Calculated properties

crystal, symmetry, functional, remark, net magnetization [Bohr magnetons per atom]
Sr5V3O13, P63/m, r2SCAN+U, -, 0.00
ruthenarsenite (ruthenium arsenide), -, r2SCAN, -, 0.00
La2SiO2, I4/mmm, r2SCAN, -, 0.00
magnesium metastannate, R3c, PBEsol, -, 0.00
La3Ni4Ge4, Immm, r2SCAN, -, 0.00
RbLi2FeO3, Cmcm, r2SCAN+U, -, 0.00
LiNi2Rh, Cmmm, r2SCAN, -, 0.35
HfTa2C3, Immm, r2SCAN, -, 0.00
CaLaPt, Pnma, r2SCAN, -, 0.00
Au3PSe4, Pmn21, r2SCAN, -, 0.00
ZrFeAl, Amm2, r2SCAN, the magnetic order is undecided, 0.16
CaCdZn2Te4, I-42m, r2SCAN+rVV10, -, 0.00